Calculated properties

CsPbI3 (space group I4/mcm), +3.6% uniaxial strain along [100], other dimensions held / AM05 / electron effective mass 0.19 m_e
InGaAlN3 (space group P3m1, #156), (0001) plane strained biaxially by -0.75% / DFT (LDA) / electron effective mass 0.13 m_e
CuAgCl2 (space group P-4m2, #115) / DFT (PBE) / electron effective mass 0.20 m_e
ZnAl2ZrN4 (space group Pm) / RPBE / electron effective mass 0.35 m_e
K5CuSb2 (space group R-3m, #166), (0001) plane strained biaxially by -2.4% / DFT (LDA) / electron effective mass 0.19 m_e
GeC (space group P3m1, #156), (0001) plane strained biaxially by -4.5% / PBEsol+D3(BJ) / electron effective mass 0.68 m_e
Mg3SeTe2 (space group P3m1, #156) / MS2 / electron effective mass 0.23 m_e
ordered PbS0.5Se0.5, two-dimensional (2D) nanosheet, both in-plane lattice constants changed by +2% / DFT (PBEsol) / electron effective mass 0.16 m_e
alpha-Na2MoO4, -0.5% strain applied along the [001] axis / DFT (r2SCAN) (remark: doubtful) / electron effective mass 4.87 m_e
ordered Mg0.25Cd0.75Te (space group Amm2, #38) / DFT (PBEsol) / electron effective mass 0.08 m_e
ordered Hf0.5Zr0.5O2 (space group Pmmn, #59), strained +2.25% in shear between [100] and [001] / vdW-DF2 (remark: doubtful: the differences between the cells may be largely numerical noise or rounding) / electron effective mass 0.99 m_e
CsCuF2 (space group R-3m, #166) / DFT (PBE) / electron effective mass 0.53 m_e